Ru(EtCp)2 adsorbed on TiN(111), with a full layer of O in the places of the next N, molecular adsorption, coverage 0.68 nm⁻²; vdW-DF2 (remark: an idealized termination; a bond of the surface opens); shortest bond from adsorbate Ru to surface Ti 2.86 Å